Simulation summary

* Y2BiO2 (space group No. 139), (100) biaxial strain, ε = -1.2%: DFT (PBEsol) lowest optical-branch frequency at the BZ center (negative for an imaginary mode) 64.96 cm⁻¹
* Sc2BiO2 (space group No. 139): DFT (PBEsol) bulk modulus K 85 GPa